First-principles data

crystal	case	theory	QTAIM charge of the K atom with the defect in the +1 charge state [e]	QTAIM charge of the K atom with the defect in the -1 charge state [e]
cubic TeZn	K atom occupying a Zn lattice site	r²SCAN+rVV10	0.76	0.70